{"formula": "phenacite-type Ge3N4(0001) surface", "case": "7.8 Å slab", "xc": "DFT (PBEsol)", "conduction band minimum below the vacuum level [eV]": 5.37}
{"formula": "monoclinic Ag2CO3(001) surface", "case": "4.9 Å slab", "xc": "DFT (PBEsol)", "conduction band minimum below the vacuum level [eV]": 4.30}
{"formula": "SnSi2CGe2(11-20) surface", "sg": "P3m1", "case": "3.8 Å slab", "xc": "DFT (PBEsol)", "conduction band minimum below the vacuum level [eV]": 4.35}
{"formula": "InSb-I(110) surface", "case": "14.1 Å slab", "xc": "HSEsol", "conduction band minimum below the vacuum level [eV]": 4.06, "experiment": "electron affinity = 4.59 eV (single crystal, (110) face, photoelectric threshold minus gap)"}
{"formula": "MnBi2Te4", "sg": "R-3m", "case": "2D sheet, 1-layer slab", "xc": "revTPSS", "conduction band minimum below the vacuum level [eV]": 3.98}
{"formula": "BiSbSeTe2", "sg": "R3m", "case": "sheet, 3 layers", "xc": "revPBE+D3(BJ)", "remark": "doubtful", "conduction band minimum below the vacuum level [eV]": 4.27}
{"formula": "Mo4SeS5Te2", "case": "sheet", "xc": "DFT-LDA", "remark": "doubtful", "conduction band minimum below the vacuum level [eV]": 4.12}
{"formula": "TaVO5(010) surface", "sg": "P2_1/m", "case": "5.6 Å slab", "xc": "DFT (PBEsol)", "conduction band minimum below the vacuum level [eV]": 4.87}
{"formula": "3C-SiC(110) surface", "case": "d_slab = 12.4 Å, hydrogen termination", "xc": "PBEsol+D3", "conduction band minimum below the vacuum level [eV]": 3.34}
{"formula": "HfSiO4(110) surface", "sg": "F-43m", "case": "8.7 Å slab", "xc": "HSE06@PBE", "conduction band minimum below the vacuum level [eV]": 4.65}
{"formula": "zinc-blende BeS(110) surface", "sg": "F-43m", "case": "15.5 Å slab", "xc": "r2SCAN meta-GGA", "conduction band minimum below the vacuum level [eV]": 3.45}
{"formula": "Na2Te", "sg": "Fm-3m", "case": "(111) surface, 4.1 Å film", "xc": "PBE0@PBE", "conduction band minimum below the vacuum level [eV]": 1.33}
{"formula": "ZnSnSb2", "sg": "I-42d", "case": "(110) surface, 4.4 Å film", "xc": "optB88-vdW", "conduction band minimum below the vacuum level [eV]": 4.30}
{"formula": "ScCu3In2O6(010) surface", "sg": "C2/m", "case": "4.9 Å slab", "xc": "DFT (PBEsol)", "conduction band minimum below the vacuum level [eV]": 3.87}
{"formula": "ilmenite CdSnO3(11-20) surface", "case": "8.2 Å slab", "xc": "DFT (PBEsol)", "conduction band minimum below the vacuum level [eV]": 5.68}
{"formula": "emplectite (CuBiS2)", "case": "(010) surface, 7.8 Å slab", "xc": "DFT (PBEsol)", "conduction band minimum below the vacuum level [eV]": 4.42}
{"formula": "TlGaPAs(11-20) surface", "sg": "P3m1", "case": "6.1 Å slab", "xc": "DFT (PBEsol)", "conduction band minimum below the vacuum level [eV]": 4.74}
{"formula": "MgCd2SeTe2(11-20) surface", "sg": "P3m1", "case": "4.5 Å slab", "xc": "HSE06@PBE", "conduction band minimum below the vacuum level [eV]": 3.12}
{"formula": "B1 LiCl(001) surface", "case": "7.7 Å slab", "xc": "DFT (PBEsol)", "conduction band minimum below the vacuum level [eV]": 1.18}
{"formula": "GeSiN2O", "sg": "Cm", "case": "(010) surface, 4.5 Å film", "xc": "HSEsol", "conduction band minimum below the vacuum level [eV]": 5.13}
{"formula": "Hf2ZrS3Se3", "case": "neutral sulfur-on-selenium antisite (SSe) (next to 1 Hf and 2 Zr) in a sheet, 27-atom supercell", "xc": "r2SCAN meta-GGA", "conduction band minimum below the vacuum level [eV]": 5.10}
{"formula": "wurtzite CdS", "sg": "P63mc", "case": "(10-10) surface, 3.6 Å film", "xc": "HSE06@PBE", "conduction band minimum below the vacuum level [eV]": 3.44, "experiment": "CdS (P63mc): electron affinity = 4.5 eV (n-type)"}
{"formula": "GaBO2S(010) surface", "sg": "Ima2", "case": "18.0 Å slab", "xc": "DFT (PBE)", "conduction band minimum below the vacuum level [eV]": 5.00}
{"formula": "ordered In0.5Al0.5P0.5As0.5(010) surface", "sg": "Pm", "case": "18.4 Å slab", "xc": "PBE0@PBE", "conduction band minimum below the vacuum level [eV]": 3.68}
{"formula": "In4AlP3Sb2", "sg": "R3m", "case": "(11-20) surface, 8.6 Å film", "xc": "DFT (PBEsol)", "conduction band minimum below the vacuum level [eV]": 3.99}
{"formula": "PbSnBr6", "sg": "R3", "case": "2D sheet, 2 monolayers", "xc": "DFT (PBE)", "remark": "doubtful", "conduction band minimum below the vacuum level [eV]": 5.32}
{"formula": "Ga4PAs2Sb", "sg": "Cm", "case": "(010) surface, 6.2 Å film", "xc": "DFT (PBE)", "conduction band minimum below the vacuum level [eV]": 4.68}
{"formula": "SiO2", "case": "(10-10) film, about 7 Å thick", "xc": "DFT (PBEsol)", "conduction band minimum below the vacuum level [eV]": 5.30}
{"formula": "iridarsenite (IrAs2)", "sg": "P21/c", "case": "(010) surface, 6.1 Å film", "xc": "r2SCAN meta-GGA", "conduction band minimum below the vacuum level [eV]": 4.59}
{"formula": "ordered Ge0.5Si0.5O2(110) surface", "sg": "C222_1", "case": "5.1 Å slab", "xc": "PBE+D3", "conduction band minimum below the vacuum level [eV]": 4.33}
{"formula": "monoclinic ZrO2(010) surface", "case": "10.4 Å slab", "xc": "vdW-DF-cx", "conduction band minimum below the vacuum level [eV]": 1.24, "experiment": "ZrO2 (phase not stated): electron affinity = 2.4 eV"}
{"formula": "CaCd2C3N6", "sg": "C2/m", "case": "(010) surface, 16.0 Å film", "xc": "DFT-LDA", "conduction band minimum below the vacuum level [eV]": 3.05}